Calculated properties

hafnon (hafnium silicate), vanadium substitutional on hafnium, charge +1, atom: Si with 4 O at 1.62 to 1.66 Å, 3.5 Å from the defect | r²SCAN | ground-state partial charge on silicon from Bader analysis 3.18 e | Bader charge difference Δq of Si (defective minus pristine crystal) -0.01 e
indium nitride, arsenic substitutional on nitrogen, uncharged defects at 1E20/cm3, 300 K, relaxation-time approx. | r2SCAN + T-matrix and Boltzmann transport (remark: this method missed its lab check) | frequency at which the cumulative κ_L reaches 50% of its total 2.5 THz | phonon mean free path at 50% cumulative thermal conductivity 190 nm
the gas-phase dissociative electron attachment e⁻ + Hf(NMe2)3(SMe) → Hf(NMe2)3⁻ + SMe | B2GP-PLYP-D3(BJ)//ωB97X-D3(BJ) (remark: not checked against measurements) | thermodynamic energy threshold E_thr at 0 K 3.97 eV
ferroelectric orthorhombic hafnia, complex of a zirconium substitutional on hafnium and a silicon substitutional on hafnium, charge -1, C1 symmetry, local vibrational mode: the only one, mainly a stretch of O-Si | r²SCAN (remark: its lab check passed, but had no case like this; may lie within the host's longitudinal optical band) | isotopic shift Δν in the harmonic approximation (³⁰Si relative to ²⁸Si at the Si atom of the defect) -5.2 1/cm | harmonic isotopic shift on replacing ¹⁶O with ¹⁸O at a site 1.68 Å from the defect's Si -27.4 1/cm
the reaction ZrF* + H* → Zr* + HF* on Si-terminated ZrSi2(021) (axes c < a < b) | optB88-vdW//rev-vdW-DF2 (remark: the same calculation in rev-vdW-DF2 missed its lab check; the saddle is only one stage's, and another may be higher; DFT didn't follow the whole path) | E_act vs. separately adsorbed reactants 2.66 eV
VCl4 + SiCl2 → V(SiCl3)Cl3 (insertion, gas phase) | ωB97X-D3(BJ) | length of the first reactant's vanadium–chlorine bond undergoing reaction 2.12 Å | Mayer bond order in reactant 1 of the V–Cl bond involved in the reaction 1.20 | atomic charge of V in the first reactant from Hirshfeld population analysis 0.34 e
aluminum nitride, complex of an interstitial hydrogen atom and a zinc substitutional on aluminum, net magnetization 0 μB (q = 0), 1 μB (q = -1), metastable geometry for q = 0 | HSE06 (remark: one charge is never the lowest (negative U); one vibration describes it poorly; such values missed their lab check) | Huang-Rhys parameter for charge state 0, from the relaxed geometry of charge state -1 100 | 1D effective phonon energy ħΩ, charge 0, 0/-1 CCD 40 meV | 1D effective phonon energy ħΩ, charge -1, 0/-1 CCD 42 meV | emission FWHM at 0 K for hole capture in charge state -1 0.48 eV
HCl/In2O3(111) (bixbyite phase, coverage 10.1 nm⁻², clean starting surface), removal of one surface atom as InCl3(g), 1.78 nm² slab cell | r2SCAN+rVV10 (remark: not checked against measurements; a rebuilt layer, which a real surface needn't reach; an upper bound) | lowest-energy removal cost among the sites examined, any ligands taken off the surface 1.41 eV
amorphous oxide with a metal composition of In:Ga:Zn = 10:1:1, In atom (bonded to 6 O at 2.07 to 2.48 Å) (the higher in coupling of 2 such), sample 6, generated by quenching, no defect introduced | HSE06 on r2SCAN geometries (remark: such values missed their lab check, which had only other elements; a learned potential made the glass; the sign means little, as η is near 1) | ¹¹⁵In nuclear quadrupole coupling constant (C_Q) 205 MHz
amorphous oxide with a metal composition of In:Ga:Zn = 2:3:1, O atom (bonded to 3 In and 1 Ga; 2.72 Å from the defect) at an O vacancy (charge 0; the missing O was bonded to 2 In and 2 Ga; nearest metals Ga at 1.6 Å, In at 2.0 Å, In at 2.2 Å, Ga at 2.2 Å and Zn at 3.5 Å) | LAK on r2SCAN geometries (remark: such values missed their lab check; a learned potential made the glass) | ¹⁷O quadrupole coupling constant (C_Q) 0.52 MHz
non-crystalline GeS2, reaction S-S + H2O → S-OH + H-S of one molecule with one S-S bond, at one 2.05 Å bond picked for a low product, with the attacked S bonded to 2 S, and the leaving S to 1 S and 1 Ge at an angle of 98° to the bond | PBE0-D3(BJ) on r2SCAN+rVV10 geometries (remark: barely checked against measurements; a learned potential made the glass; probably about 0.2 eV too low, to judge by coupled cluster on molecules) | ΔE‡ (relative to the separated gas molecule and glass) 2.04 eV | activation energy relative to the molecule's lowest-energy state next to the bond 2.41 eV
binding of I⁻ to [Pt(H2O)4]²⁺ in aqueous solution to form [PtI(H2O)3]⁺ and H2O | PBE0-D3(BJ)/SMD//B3LYP-D4 with 12 explicit outer waters (remark: the same calculation in ωB97M-V/SMD missed its lab check; the method's mean absolute error on like measurements is 3.3 log units) | decadic logarithm of the complexation constant at 25 °C 7.9
parallel-plate capacitor of wurtzite-type Al0.67Sc0.33N(0001) with both Mo(110) plates grounded, 8 cation planes thick, ordered alloy with zigzag chains of the rarer cation, bcc Mo strained to fit the film, abrupt single-domain model, with 1/3 N removed and 1/3 O added for each outermost cation at its top interface, at the bottom electrode | PBEsol with a finer k-mesh on r2SCAN+rVV10 geometries (remark: the same calculation in r2SCAN+rVV10 missed its lab check; includes any change in the interface's bonding) | Δφ_Bn on switching P from pointing toward the electrode to pointing away from it -0.38 eV
(0001) face of bare titanium, ordered monolayer of the carboxylic acid C7H6O2 (R-COOH → RCOO* + ½ H2, R = phenyl), surface density 4.49 molecules per nm², 2 in each cell | BEEF-vdW on rev-vdW-DF2 geometries (remark: not checked against measurements; r2SCAN+rVV10's magnetism here may be an artefact; a carboxylate has bent over, and binds through its carbon too; without spin, though the layer may be magnetic) | grafting energy per molecule from the vapour onto the ungrafted surface (favourable when negative) -4.54 eV
C substituting for O, with H added, near the a-SiO2/a-InGaZnO4 interface, within non-crystalline InGaZnO4, 6.4 Å from interface no. 2 | TASK (remark: one site in one model; one charge is only metastable; the glass itself may hold the carrier; includes a wider rearrangement of the stack; an unsure charge correction; its depth differs with its charge; the same calculation in HSE06 missed its lab check) | (+7/+6) charge transition level above the a-InGaZnO4 VBM 3.21 eV | (+6/+5) charge transition level above the a-InGaZnO4 VBM -0.94 eV
hexagonal lanthana (#164), complex of a zirconium substitutional on lanthanum and a fluorine substitutional on oxygen, charge +1, spin 1/2, on the O site with 6 La at a mean 2.73 Å, about C1 symmetry, nucleus: F with 5 La at 2.62 to 2.92 Å and 2 O at 2.95 to 3.00 Å, part of the defect, 3.32 Å from the atom with the most spin | HSE06 (remark: in a test radical the isotropic part was over 25% off the all-electron value) | isotropic ¹⁹F hyperfine coupling constant 11.7 MHz | ¹⁹F axial hyperfine parameter (A∥ − a_iso)/2 2.14 MHz
thermal ALD of NiAl on Al-terminated NiAl(100) from Ni(dmap)2, then AlI3, then H2, doses: 10 Pa for 2 s then 100 Pa for 10 s then 100 Pa for 10 s, with 5 s purges, dmap: 1-dimethylamino-2-propoxide | a mean-field microkinetic model on rev-vdW-DF2 (worse than guessing on published processes) (remark: this model missed its lab check; growth from the precursor alone may be false; the precursor already loosens a ligand as it lands; the model has no sink for the precursor's carbon, so any that stays limits growth; saturation is unsure, as dense layers rebuild the surface; by-products leave only because the model's crowding weakens their binding; unlimited, CVD-like growth from an endless supply of gas, off the film's composition; not yet steady) | net Al GPC at 300 °C 0.091 atoms/nm² | net Ni GPC at 300 °C 89000 atoms/nm² | net Al GPC at 400 °C 0.43 atoms/nm² | net Ni GPC at 400 °C 83000 atoms/nm²
gaseous NC4H8, name: the neutral radical of the pyrrolidino ligand | binary-encounter-Bethe (BEB) theory on G0W0 levels//ωB97X-D3(BJ) (remark: not checked against measurements) | electron-impact TICS at 70 eV 13.0 Å² | electron-impact TICS at 100 eV 12.7 Å² | electron-impact TICS at 200 eV 10.1 Å² | electron-impact TICS at 500 eV 5.92 Å² | electron-impact TICS at 1000 eV 3.59 Å²
reaction Rh(Me-amd)(CO)2* + O* → Rh(Me-amd)(CO)* + CO2* on Rh(111) precovered with 10.2 O per nm², 1.57 nm² cell, Me-amd: N,N'-dimethylacetamidinate | harmonic transition-state theory on optB88-vdW//rev-vdW-DF2 (remark: the same calculation in rev-vdW-DF2 missed its lab check on clean surfaces' barriers; the barrier may be too high, as the path starts above the reactants' lowest state; the barrier may be too low, as DFT didn't follow the whole path; a lower path may have been missed; DFT didn't follow the whole path; may be too fast, as any rise to the separated fragments isn't counted) | log10 of the forward rate constant in site⁻¹ s⁻¹ at 200 °C and unit coverages -0.6 | log10 of the forward rate constant in site⁻¹ s⁻¹ at 300 °C and unit coverages 1.8 | log10 of the forward rate constant in site⁻¹ s⁻¹ at 400 °C and unit coverages 3.5
a single Pt adatom on θ-TaN(0001), with a full layer of NH in the places of the next N | RPBE (remark: the same calculation in r2SCAN+rVV10 missed its lab check on metal adatoms; an idealized termination) | atomic adsorption energy with respect to the isolated atom (negative means binding) -1.164 eV
β-ZrF4(100) with one extra ZrF4 unit, reaction Zr* + 4 F* + iPrOH(g) → ZrF3(OiPr)(g) + HF(g) at the added Zr atom (originally bonded to 6 F), 1.54 nm² slab cell | HSE06-D3(BJ)//r2SCAN+rVV10 (remark: r2SCAN+rVV10 missed its lab check on which materials etch) | net reaction energy per atom removed 1.92 eV
dangling bond on a silicon atom with two Si and one O nearest neighbors, in the vicinity of the HfSiO4/Si(001) interface, 0.6 Å into the Si from interface 2, the lower (001) face of Si against HfSiO4, total charge -1, reaction: Si-H + H in a bond of the channel → bare Si + H2 | HSE06 + transition-state theory with a kT/h prefactor (remark: one path at one site in one model; the bonds that change differ from those named; this method missed its lab check) | log10 of the forward rate constant (s⁻¹) from the ZPE-corrected barrier at 125 °C -2.5 | log10 of the forward rate constant (s⁻¹) from the ZPE-corrected barrier at 400 °C 4.0 | log10(k_reverse [s⁻¹]) at 125 °C, incl. ZPE 7.4 | log10(k_reverse [s⁻¹]) at 400 °C, incl. ZPE 9.9
short-circuited Mo(110)/Pca2_1-Hf0.5Zr0.5O2(001)/Mo(110) heterostructure, 8 cation planes, ordered alloy film, bcc Mo strained in-plane to the film, monodomain with abrupt interfaces, P from cubic fluorite, top electrode's first atomic layer swapped entirely for Nb, down-polarized (away from the top interface) | RPBE on r2SCAN+rVV10 geometries (remark: not checked against measurements) | change in the top-interface n-type Schottky barrier height relative to the unmodified interface -0.49 eV
the reaction SiCl2F2* → SiCl2F* + F* on Co/Si-terminated CoSi2(110) | RPBE//rev-vdW-DF2 (remark: not checked against measurements) | energy change of the surface reaction, each species adsorbed on its own -0.17 eV